First-principles data

Formula	Space group	System	Method	c-axis resistivity–mean free path product [10⁻¹⁶ Ω m²]
Ti₃Zn₂Si	P4/mmm	with the lattice vectors of Ti₃Zn₂Ga	DFT-PBEsol	31.59
Zn₄Si	I4/m	-	DFT-r2SCAN	7.057
NbRhNi	I4mm	-	DFT-PBEsol	15.99
MgY2	P4/mmm	-	DFT-PBEsol	19.16